First-principles data

compound & case & method & remark & initial-state In 1s binding-energy shift (relative to its element's mean in the defect-free film) [eV] & initial-state In 1s binding-energy shift (relative to the same atom without the defect) [eV] \\
\hline
InGaZnO$_{4}$ (amorphous, quench rate = 3 K/ps) & In atom (bonded to 5 O; 3.53 Å from the defect) at interstitial H (charge -1; as H on metal; nearest metals In at 1.8 Å, Zn at 2.5 Å, Ga at 2.9 Å, In at 3.1 Å and Ga at 3.1 Å) & r2SCAN & not checked against measurements; a learned potential made the glass; usually not the lowest form at this charge; includes a lasting rearrangement of the glass; without the cell's charged background, about 0.2 eV higher per unit of positive charge; with the core hole its sign may differ & -0.04 & -0.04 \\
amorphous InZnO_x (In/Zn = 2/1) & In atom (bonded to 5 O; to 6 O without the defect; 2.93 Å from the defect) at an O vacancy (charge 0; the missing O was bonded to 3 In and 1 Zn; nearest metals In at 1.6 Å, Zn at 1.8 Å, In at 2.0 Å, In at 2.9 Å and In at 3.7 Å) & r2SCAN & not checked against measurements; a learned potential made the glass; includes a lasting rearrangement of the glass; with the core hole its sign may differ & 0.14 & 0.05 \\
a-In–Ga–Zn–O with cation ratio In:Ga:Zn = 3:2:1 & In atom (bonded to 6 O; to 5 O without the defect; 3.43 Å from the defect) at interstitial H (charge -1; as H on metal; nearest metals Zn at 1.6 Å, In at 1.9 Å, In at 2.8 Å, Ga at 3.1 Å and In at 3.4 Å) & r2SCAN & not checked against measurements; a learned potential made the glass; usually not the lowest form at this charge; includes a lasting rearrangement of the glass; without the cell's charged background, about 0.2 eV higher per unit of positive charge; with the core hole its sign may differ & 0.19 & 0.00 \\
amorphous In-Ga-Zn oxide (In:Ga:Zn = 3:1:1) & In atom (neighbours O at 2.07, 2.08, 2.10, 2.13 and 2.23 Å; nearest metal Zn at 3.05 Å; 2.74 Å from the defect) at interstitial H (charge +1; as a hydroxyl; nearest metals In at 2.6 Å, Ga at 2.7 Å, In at 2.7 Å, In at 2.9 Å and In at 3.0 Å) & r2SCAN & not checked against measurements; a learned potential made the glass; without the cell's charged background, about 0.2 eV higher per unit of positive charge; with the core hole its sign may differ & 0.45 & 0.54 \\